[harmonic transition-state theory on RPBE//rev-vdW-DF2] the reaction ZrCl* → Zr* + Cl* on Si-terminated ZrSi2(021) (axes c < a < b): log10(k_1/s⁻¹), forward step, T = 200 °C = -5.3, log10(k_1/s⁻¹), forward step, T = 300 °C = -2.2, log10(k_1/s⁻¹), forward step, T = 400 °C = -0.1, log10 of the backward rate constant in site⁻¹ s⁻¹ at 300 °C and unit coverages = 6.3